{"formula": "Br|Si3|CN with 12.5×10¹² electrons per cm²", "xc": "VASP (PBE, rigid bands)", "band gap change due to the Stark effect [meV]": 21, "capacitive equivalent thickness [nm]": 1.47}
{"formula": "Br|Ge2|H at −0.45% strain with 19.35×10¹² holes per cm²", "xc": "DFT-r2SCAN", "band gap change due to the Stark effect [meV]": 28, "capacitive equivalent thickness [nm]": 1.40}
{"formula": "Cl–Si2–Br slab at a strain of −1.5% and a hole doping level of 8×10¹² cm⁻²", "xc": "VASP (PBE, rigid bands)", "band gap change due to the Stark effect [meV]": -15, "applied gate bias [V]": -1.44, "capacitive equivalent thickness [nm]": 1.56}
{"formula": "H|Si2|H with 11.5×10¹² electrons per cm²", "xc": "VASP (PBE, rigid bands)", "band gap change due to the Stark effect [meV]": -6, "applied gate bias [V]": 1.98, "capacitive equivalent thickness [nm]": 1.70}
{"formula": "Br|Si2Ge2|CN with 6×10¹² electrons per cm²", "xc": "DFT-r2SCAN", "band gap change due to the Stark effect [meV]": -142}
{"formula": "H|Si4|Cl at +0.5% strain with 17×10¹² electrons per cm²", "xc": "VASP (PBE, rigid bands)", "band gap change due to the Stark effect [meV]": -77}
{"formula": "2.5% compressively strained H–Si4–CH3 with a sheet electron concentration of 2.2×10¹³ cm⁻²", "xc": "VASP (PBE, rigid bands)", "band gap change due to the Stark effect [meV]": -45, "applied gate bias [V]": 2.73, "capacitive equivalent thickness [nm]": 1.74}
{"formula": "CN|Ge1Si1Ge1|NC at −3% strain with 8.3×10¹² electrons per cm²", "xc": "DFT-r2SCAN", "band gap change due to the Stark effect [meV]": -35, "capacitive equivalent thickness [nm]": 1.82}
{"formula": "CN|Si5|CH3 at −2.5% strain with 22×10¹² electrons per cm²", "xc": "Our DFT code (LDA, rigid bands)", "band gap change due to the Stark effect [meV]": -61}
{"formula": "CH3–Si1Ge1–H under 2% compression with an n-type carrier density of 9×10¹² cm⁻²", "xc": "Our DFT code (LDA, rigid bands)", "band gap change due to the Stark effect [meV]": -57, "capacitive equivalent thickness [nm]": 1.66}
{"formula": "H|Si1Ge1|H with 19×10¹² holes per cm²", "xc": "Quantum ESPRESSO (PBE, charged gate)", "band gap change due to the Stark effect [meV]": -34, "applied gate bias [V]": -1.48, "capacitive equivalent thickness [nm]": 1.77}
{"formula": "Cl|Si1Ge4Si1|CCH at +2% strain with 10.5×10¹² holes per cm²", "xc": "VASP (PBE, rigid bands)", "band gap change due to the Stark effect [meV]": -61, "applied gate bias [V]": -1.55, "capacitive equivalent thickness [nm]": 1.74}
{"formula": "Br|Ge1Si4|H at −2.6% strain with 12×10¹² electrons per cm²", "xc": "DFT-r2SCAN", "band gap change due to the Stark effect [meV]": 163, "capacitive equivalent thickness [nm]": 1.52}
{"formula": "Br|Ge1Si2|H with 24×10¹² electrons per cm²", "xc": "Our DFT code (LDA, rigid bands)", "band gap change due to the Stark effect [meV]": 95, "applied gate bias [V]": 0.971, "capacitive equivalent thickness [nm]": 1.43}
{"formula": "H|Ge4|H at +0.8% strain with 21×10¹² holes per cm²", "xc": "Quantum ESPRESSO (PBE, charged gate)", "band gap change due to the Stark effect [meV]": -34, "applied gate bias [V]": -1.50}
{"formula": "H/Si2/H under 0.5% tensile strain at an electron concentration of 1.7×10¹³ cm⁻²", "xc": "DFT-r2SCAN", "band gap change due to the Stark effect [meV]": -6, "applied gate bias [V]": 2.41, "capacitive equivalent thickness [nm]": 1.66}